First-principles data

| Compound | Symmetry | Method | Remark | net magnetic moment μ [Bohr magnetons per atom] |
|---|---|---|---|---|
| cubic Rb3BeCl5 | Fm-3m | r²SCAN+rVV10 | - | 0.0 |
| K3ScV2O8 | P-3m1 | PBEsol | - | 0.0 |
| monoclinic K2TlYO4 | P2/m | r²SCAN | - | 0.0 |
| PdTeS | P-1 | r²SCAN+rVV10 | - | 0.0 |
| tetragonal Al2VO4(PO4) | I-4 | r²SCAN+U | - | 0.0 |
| C15 NaAu2 | - | PBE | - | 0.0 |
| monoclinic LiMnFeO4 | Cc | r²SCAN+U | - | 0.3 |
| rhombohedral CsYZn3Te5 | R3m | r²SCAN | - | 0.0 |
| double perovskite Cs2KEuCl6 | - | r²SCAN+rVV10 | the magnetic order is undecided | 0.6 |
| trigonal Ag2HgTiF6 | P-31m | r²SCAN+U | - | 0.0 |
| hexagonal LuRhSn | P-62m | PBE | - | 0.0 |
| orthorhombic potassium tetrafluorocuprate(II) | Cmce | r²SCAN | the magnetic order is undecided | 0.1 |
| Cs2CdF4 | I4/mmm | r²SCAN+rVV10 | - | 0.0 |
| hexagonal lutetium triiodide | P63/mmc | HSE06+D3 | - | 0.0 |
| tetragonal Mn2Zr5N8 | I4/mmm | r²SCAN | - | 0.5 |
| hexagonal RuBe3 | P63/mmc | PBE | - | 0.0 |
| trigonal EuTa2O6 | P-31m | r²SCAN | - | 0.8 |
| orthorhombic caesium metaphosphate | Pca21 | r²SCAN+rVV10 | - | 0.0 |
| orthorhombic caesium superoxide | Pnma | r²SCAN+U | - | 0.3 |
| RbZnBr3 | Pm-3m | r²SCAN | - | 0.0 |
| Ti2Ta3C3Br | P-3m1 | r²SCAN | - | 0.0 |
| monoclinic Cs4BiBr3 | C2/m | r²SCAN+rVV10 | - | 0.0 |
| hexagonal MoNiAs2 | P63/mmc | r²SCAN | - | 0.0 |
| monoclinic Na2LiBiO4 | P2/c | r²SCAN | - | 0.0 |